DFT results

According to r²SCAN, the (110) surface of tetragonal FrInO$_{2}$ (francium indium oxide) in I-42d, #122 (11.2 Å thick) has an E$_{vac}$ − E$_{CBM}$ of 2.83 eV.